Simulation summary

Formula; System; Theory; Remark; Binding energy per atom relative to isolated adatoms (positive = bound) [eV]; Energy to remove one atom from the cluster as an isolated adatom [eV]; Binding energy per atom relative to free atoms (positive = bound) [eV]
Pd_3 on ML 1T-PtSe2; most favorable adsorption geometry found, cluster unreacted with the surface; r²SCAN+rVV10; "this method missed its lab check; a much lower form may have been missed; rests on an intact structure that is metastable against reacting with the surface; the heaped form may be barely stable, or a saddle"; 0.25; 0.52; 2.96